Simulation summary

V_O near the a-SiO₂/β-Ga₂O₃(010) interface, 0.8 Å into the β-Ga2O3 from interface 1, at a site bonded to 2 Ga + 1 Si; HSE06 (remark: one site in one model; a metastable level; this method missed its lab check); thermodynamic transition level ε(+1/0) relative to the β-Ga₂O₃ VBM 2.86 eV; transition level below conduction band of β-Ga2O3 (+1/0) 1.33 eV; E(+1/0) − E_V, with E_V of amorphous SiO₂ 3.39 eV; thermodynamic transition level (+1/0), energy below the conduction band minimum of amorphous SiO₂ 4.08 eV
W on Ga's site with added H near the interface of amorphous Al2O3 on β-Ga2O3(-201), 0.3 Å into the β-Ga2O3 from interface 1; HSE06 (remark: one site in one model; one charge is only metastable; includes a wider rearrangement of the stack; not checked against measurements); thermodynamic transition level ε(0/-1) relative to the β-Ga₂O₃ VBM 5.24 eV